| Formula | Case | Method | Remark | Result |
|---|---|---|---|---|
| amorphous oxide of In and Zn in the atomic ratio 2:1 | In atom (neighbours O at 2.10, 2.11, 2.14, 2.17, 2.21 and 2.34 Å; nearest metal Zn at 3.12 Å; 2.91 Å from the defect) at interstitial H (charge 0; as H on metal; nearest metals Zn at 1.8 Å, Zn at 1.9 Å, Zn at 2.4 Å, In at 2.6 Å and In at 2.9 Å) | HSE06 on r2SCAN geometries | a learned potential made the glass; the structure isn't a minimum in HSE06; this method's Ga and In couplings were 30 to 70% too small in two measured radicals; the isotropic part lacks core polarization; this form is never the stable one in HSE06 | ¹¹⁵In Fermi contact hyperfine coupling -44.6 MHz; ¹¹⁵In hyperfine coupling tensor principal component (smallest in magnitude) -43.5 MHz; second-strongest principal hyperfine coupling to the indium-115 nucleus -44.1 MHz; largest-magnitude eigenvalue of the In-115 hyperfine matrix -46.3 MHz |
| amorphous In-Ga-Zn oxide (In:Ga:Zn = 2:1:3) | O atom (bonded to 1 Ga and 3 Zn at 1.97 to 2.06 Å), defect-free, quenched sample 2 | r2SCAN with semicore states | such values missed their lab check; a learned potential made the glass | NQCC C_Q for ¹⁷O 3.55 MHz |